Computed values

Crystal  Space group  Theory  Remark  Heat of formation [eV/atom]
ZnBeSe2  P-4m2  r2SCAN  -  -0.87
LiAgIn2Se3S  P1  PBEsol  -  -0.63
Nb2CSi  Pmm2  LDA  -  -0.22
Ni5Hf  Cmmm  r2SCAN  -  -0.25
Nb2B  R3m  MS-B86bl  doubtful: it includes the strain energy of another functional's geometry  -0.26
La4Ni4As2SbP  Imm2  vdW-DF2  -  -1.00
Y2SiSe  P4/mmm  MS-B86bl  -  -1.35
MgPb2SSe2  Imm2  vdW-DF3-opt2  doubtful: it includes the strain energy of another functional's geometry  -0.82
Sn2AuPd2  P-3m1  PBEsol  -  -0.42
CdMg2N2  I4/mmm  PBEsol  -  -0.37
ordered NaGaS0.5Se1.5  C2  r2SCAN+D3(BJ)  doubtful: it includes the strain energy of another functional's geometry  -1.06
CsAgZnTe2  I-4m2  mBEEF  -  -0.66
Lu3SeS2  P-3m1  PET-OMAD-S (machine-learned potential)  -  -1.72
Sr3SiO5  I4/mcm  r2SCAN  -  -3.22
CrVNb4C2N4  Cm  PET-OMat-S (machine-learned potential)  -  -0.69
CuNaSe  P-6m2  SevenNet-l3i5 (machine-learned potential)  -  -0.60